Simulation summary

Formula  Method  Shortest film–substrate distance [Å]  Interfacial dipole shift [eV]
ZrH2(101) on a Ge(100) substrate  r2SCAN+rVV10  2.40  -0.48